First-principles data

Crystal, Space group, System, Functional, Result
InAlP₂, P-4m2, C interstitial, r2SCAN, "distance from the C atom to its nearest neighbour, P (charge +2) 1.75 Å; distance from the C atom to its nearest neighbour, P (charge +1) 1.78 Å; distance from the C atom to its nearest neighbour, P (charge -1) 1.78 Å"
GaAl₃P₄, P-43m, "C incorporated on the Al sublattice, alloy with an ordered atomic arrangement", r2SCAN, "distance from the C atom to its nearest neighbour, P (charge +1) 1.98 Å; displacement of the C atom from the lattice site (charge +1) 0.02 Å; distance from the C atom to its nearest neighbour, P (charge 0) 1.88 Å; displacement of the C atom from the lattice site (charge 0) 0.46 Å; distance from the C atom to its nearest neighbour, P (charge -1) 1.83 Å; displacement of the C atom from the lattice site (charge -1) 0.82 Å"